compound  theory  shortest adsorbate-to-substrate Ni–Al bond distance [Å]  minimum Ni(ads)-Ni(surf) bond distance [Å]  longest carbon-carbon bond length in the adsorbate [Å]  longest Ni-C bond length in the adsorbate [Å]
Ni(EtCp) adsorbed on Al-terminated NiAl(100)  rev-vdW-DF2  2.45  2.76  1.53  2.17